V_O with 2 added F near the a-SiO2/a-InGaZnO4 interface, within non-crystalline InGaZnO4, 6.4 Å from interface no. 1 / DFT (r2SCAN) (remark: one site in one model; a nearby site is lower; a lower state of another sort isn't counted; a lower structure may be missing; not checked against measurements) / Eb (positive = bound) vs. 2 isolated interstitial F atoms 5.1 Å into a-InGaZnO4, EF at the VBM of a-InGaZnO4 0.53 eV / binding energy of 2 F atoms relative to separate interstitials 5.1 Å into amorphous InGaZnO4 (positive if bound), Fermi level in the middle of the amorphous InGaZnO4 band gap 2.59 eV / binding energy (positive if bound) relative to 2 separate atoms of interstitial F 5.1 Å into the amorphous InGaZnO4, Fermi level at the CBM of amorphous InGaZnO4 2.59 eV